DFT results

Q: What does r2SCAN+rVV10 give for rhombohedral Bi2Se3(0001) on a SiO2(110) [I-42d] substrate?
A: The shortest nearest-neighbor distance across the interface is 2.06 Å.

Q: What does r2SCAN+rVV10 give for Pm-3m LaPd3(100) on Fm-3m CaO(100)?
A: The shortest nearest-neighbor distance across the interface is 2.26 Å and the interface dipole potential is 2.15 eV.

Task: estimate the r2SCAN+rVV10 result for Cu3Au-type VIr3(111) on a SnSe(100) [Pnma] substrate.
Answer: shortest nearest-neighbor distance across the interface 2.58 Å and interface dipole potential 1.54 eV

Q: What does r2SCAN+rVV10 give for cubic YSe(100) on a trigonal Nd2O2S(0001) substrate?
A: The shortest nearest-neighbor distance across the interface is 2.18 Å and the interface dipole potential is 0.45 eV.